Computed values

Crystal & Symmetry & System & experiment & Theory & Remark & Result \\
\hline
atokite (Pd3Sn) & - & - & a = 3.968 Å (297 K, X-ray diffraction) & r²SCAN & - & lattice parameter a 4.001 Å \\
PtTeSe4 & P-1, No. 2 & two-dimensional crystal, 2 layers & - & optB88-vdW & doubtful & conduction-band effective mass 0.45 m₀ \\
MgGa2GeN4 & I-42m & - & - & PBEsol & - & conduction-band effective mass 0.19 m₀ \\
Y2SSeH2 & P-3m1, No. 164 & (11-20) surface, 3.8 Å film & - & r²SCAN & - & calculated minimum direct band gap 1.840 eV \\
CaZn2AlSi & I-4m2, No. 119 & V_Ca^0 defect, 25-atom cell, from the pure elements & - & PET-OMAD-S (machine-learned potential) & - & formation enthalpy 2.7 eV \\
Y2NiIn & P4/mmm, No. 123 & (110) surface, 12.0 Å film & - & PBEsol & - & workfunction 3.4 eV \\
NbSn4S8Se2 & P-3m1, No. 164 & Bi_Sn defect (next to 3 S and 3 Se), 1 in 16 & - & rVV10 & - & mean density of states in a window of roughly ±0.4 eV centred on EF 0.262 states/eV per atom \\
SrAu4Zn6 & P-6m2, No. 187 & Zn_Au^0 defect (8-fold site), 33-atom cell, from the pure elements & - & PBEsol & - & formation enthalpy 0.6 eV \\
Ta4NbW11Ge4Si28 & I4mm, No. 107 & - & - & AM05 & - & mean density of states in a window of roughly ±0.4 eV centred on EF 0.235 states/eV per atom \\
ordered Na0.5Li0.5BeSb & P4mm, No. 99 & - & - & HSE06 & - & average volume per atom 21 Å³/atom \\
InSnSb & P3m1, No. 156 & (11-20) surface, 4.3 Å film & - & HISS+SOC & doubtful & electron affinity 4.2 eV \\
AcOH & F-43m, No. 216 & - & - & HSE06 & - & lattice parameter a 5.881 Å; calculated density 7.970 g/cm3; average nearest-neighbor distance 2.546 Å; minimum distance between any two atoms 2.546 Å \\
Na2Ga2O2SSe & Pm & neutral S-on-Se antisite, 32-atom cell, from the pure elements & - & LDA & doubtful: it includes the strain energy of another functional's geometry & formation enthalpy -0.4 eV \\
Bi2SSe2 & - & V_Se^0 defect (3-fold site) in a sheet, 35-atom cell & - & WC & doubtful & electron affinity 5.0 eV \\
BeZn2SeTe2 & P3m1, No. 156 & (11-20) surface, 6.1 Å film & - & PBEsol & - & electron affinity 4.0 eV \\
ScIn3S6 & P21/m, No. 11 & (010) surface, 5.7 Å film & - & HISS & - & calculated minimum direct band gap 2.460 eV \\
Ni3ZnSi2 & P6/mmm, No. 191 & V_Zn^0 defect, 36-atom cell & - & HSE06 & - & mean density of states in a window of roughly ±0.4 eV centred on EF 0.345 states/eV per atom \\
Nb3Si2 & P4/mbm, No. 127 & - & - & PET-OMAD-S (machine-learned potential) & - & elastic stiffness constant C44 103.9 GPa; Poisson's ratio (Hill) 0.271; longitudinal sound velocity vl (polycrystalline) 6.466 km s⁻¹; transverse sound velocity vt of the polycrystalline aggregate 3.624 km s⁻¹; Debye temperature derived from elastic moduli 480.6 K \\
InAlN2 & Cm & neutral In vacancy (site 2 of 3), 32-atom cell & Al0.5In0.5N (alloy, wurtzite, P63mc): optical gap = 2.56 eV (film, sputtered on sapphire, degenerate n-type 10^20-10^21 cm-3, Burstein-Moss shifted) & GW (G₀W₀@r²SCAN) & - & calculated largest energy gap near the Fermi level 1.339 eV; calculated HOMO-LUMO energy gap ΔEHL 1.339 eV \\
delta-Al3Ni2 & - & Mo_Al defect (6-fold site), 1 in 18 & - & r²SCAN & - & mean density of states in a window of roughly ±0.4 eV centred on EF 0.345 states/eV per atom \\
InAuZrTe3 & - & (010) thin film, about 8 Å thick (on the ordered crystal's own axes), with Ag for the outermost In & - & HSE06 & doubtful & workfunction 4.3 eV \\
La3Ti4O12 & Amm2, No. 38 & V_La^0 defect (site 3 of 3), 38-atom cell & - & r²SCAN & - & mean outward relaxation of the nearest neighbours around the defect 0.193 Å; maximum host-atom displacement 0.302 Å \\
Ag2Zn2Sn & P4/mbm, No. 127 & (100) surface, 11.7 Å film & - & PBEsol & doubtful & mean density of states in a window of roughly ±0.2 eV centred on EF 0.248 states/eV per atom \\
PdNiSn2 & P-3m1, No. 164 & (11-20) surface, 8.0 Å film & - & HSE12s & doubtful: it includes the strain energy of another functional's geometry & γ_surf 1.2 J m-2 \\